DFT results

Q: What does SevenNet-0+D3(BJ) (machine-learned potential) give for P substituting for O (site 3 of 3) in Ba4AgAuO6 (space group Cmcm) (1 in 12)?
A: The substitution energy is 4.06 eV.

Q: What does r²SCAN give for substitutional Pt on the Ni site (next to 4 Al, 4 Ni, 2 Ru and 4 Ti) in Ti₂Ru₃Ni₂Al₃ (space group P4mm) (1 in 8)?
A: The substitution energy is -1.12 eV.

Task: estimate the GGA-PBEsol result for substitutional In on the Sn site (site 1 of 2) in MgGeSn₂O₆ (space group R3) (1 in 8).
Answer: substitution energy 0.49 eV

Q: What does r²SCAN give for substitutional Ir on the Ge site in LT-TiPtGe (1 in 8)?
A: The substitution energy is 3.31 eV.

Q: What does r2SCAN+rVV10 give for substitutional Ti on the As site (3-fold site) in As₂Se₃ (space group C2/m) (1 in 12)?
A: The substitution energy is -2.22 eV.

Q: What does HSE give for substitutional Co on the Sn site in Cu₃Sn (space group P6₃/mmc) (1 in 6) (remark: doubtful)?
A: The substitution energy is 0.57 eV.

Task: estimate the r2SCAN+rVV10 result for substitutional Si on the Ge site in La₂Ni₂GeAs (space group P6̄m2) (1 in 4) (remark: doubtful: it includes the strain energy of another functional's geometry).
Answer: substitution energy 0.07 eV

Q: What does MACE-MPA-0 (machine-learned potential) give for substitutional Al on the Pb site (site 1 of 2) in PbCdSe₂ (space group C2/m) (1 in 12)?
A: The substitution energy is -0.36 eV.